According to DD-PBE0 on HSE06 geometries, Y_Hf–F_O in HfZrO4 [No. 7] (polar orthorhombic phase, Hf and Zr in alternate (001) planes, charge -1, spin 1/2, on the O site with 1 Hf and 2 Zr at a mean 2.11 Å, about C1 symmetry, nucleus: Zr with 6 O at 2.11 to 2.39 Å and 1 F at 2.18 Å, with the most spin) (remark: hardly checked against measurements for such a metal; this charge is never the stable one; much of the isotropic part may be the PAW potential's error; the isotropic part is numerically unsure by about 3 MHz; the orbital term is left out, and may be large; the isotropic part lacks core polarization) has an isotropic ⁹¹Zr hyperfine coupling a of 76.9 MHz.
According to HSE06, La_Zr–Cl_O in monoclinic ZrO2 (charge +1, spin 1/2, on the O site with 3 Zr at a mean 2.09 Å, about C1 symmetry, nucleus: Zr with 6 O at 2.04 to 2.23 Å and 1 Cl at 2.60 Å, 4.94 Å from the atom with the most spin) (remark: this charge is never the stable one; the isotropic part is numerically unsure by about 3 MHz; the isotropic part lacks core polarization) has an isotropic ⁹¹Zr hyperfine coupling a of -9.58 MHz.